Compound	Space group	Method	Result
triclinic C19H13N	P-1, #2	r²SCAN+rVV10	electron effective mass at 25° from [110] 2.1 m0; electron effective mass in a direction tilted 13 degrees from the c axis 3.0 m0; electron effective mass me* at 25° from a 7.6 m0
monoclinic Na2CaCdF6	P21/c, #14	r2SCAN meta-GGA	EFG tensor eigenvalue Vzz for Na -1.09 ×10²¹ V/m²; electric field gradient asymmetry η at the sodium nucleus 0.25; magnitude of CQ(Na) 2.75 MHz; highest-frequency Na NQR line 1.39 MHz; EFG tensor eigenvalue Vzz for Ca 1.53 ×10²¹ V/m²; electric field gradient asymmetry η at the calcium nucleus 0.17
rhombohedral Rb6PbCl8	R-3, #148	r²SCAN+rVV10	EFG tensor eigenvalue Vzz for Rb 1.71 ×10²¹ V/m²; electric field gradient asymmetry η at the rubidium nucleus 0.94; magnitude of CQ(Rb) 5.53 MHz; highest-frequency Rb NQR line 3.15 MHz; EFG tensor eigenvalue Vzz for Pb 1.88 ×10²¹ V/m²; electric field gradient asymmetry η at the lead nucleus 0.00
orthorhombic Ba4GaIr2O10	Cmc21, #36	r2SCAN meta-GGA	average Bader volume per Ba atom 22.7 Å³; average Bader volume per Ga atom 7.4 Å³; average Bader volume per Ir atom 11.3 Å³; average Bader volume per O atom 13.1 Å³
trigonal NaLiPtF6	P-31c, #163	r2SCAN meta-GGA	formation energy relative to the convex hull 51 meV/atom; atomization energy per atom 3.79 eV per atom; mass density 5.14 g/cm^3; SOC-corrected formation energy -2.293 eV per atom
monoclinic La8PdGa2	C2/m, #12	r2SCAN meta-GGA	n(Ga 4s) per atom summed over filled states 1.2; barycentre of the filled part of the Ga 4s band referenced to the Fermi energy -5.88 eV; n(Ga 4p) per atom summed over filled states 2.1; barycentre of the filled part of the Ga 4p band referenced to the Fermi energy -1.41 eV
orthorhombic LaYCo2O6	Pmc21, #26	r²SCAN+U	average Bader volume per La atom 16.4 Å³; average Bader volume per Y atom 11.8 Å³; average Bader volume per Co atom 7.2 Å³; average Bader volume per O atom 10.7 Å³
tetragonal Pt12CuSn3	P4/mmm, #123	r2SCAN meta-GGA	average Bader volume per Pt atom 16.9 Å³; average Bader volume per Cu atom 10.2 Å³; average Bader volume per Sn atom 13.4 Å³
monoclinic MgTi2S4	C2/m, #12	r2SCAN meta-GGA	Ti 3d partial density of states at the Fermi level per eV per Ti atom 0.72; S 3p partial density of states at the Fermi level per eV per S atom 0.059
monoclinic Hf4ZrMo	C2/m, #12	r2SCAN meta-GGA	D(EF) with spin-orbit interaction 1.09 per eV per atom
HfNb3Zn8	P3m1	r2SCAN meta-GGA	closest Zn–Zn contact distance 2.45 Å; minimum niobium–zinc bond distance d_min 2.91 Å; closest Nb–Nb contact distance 2.92 Å; minimum hafnium–zinc bond distance d_min 2.95 Å
RhTi5S10	P-1	r2SCAN meta-GGA	EFG tensor eigenvalue Vzz for Rh -1.45 ×10²¹ V/m²; electric field gradient asymmetry η at the rhodium nucleus 0.95